* KNiO (C2/m): r2SCAN+rVV10 V/N 20.6 Å³/atom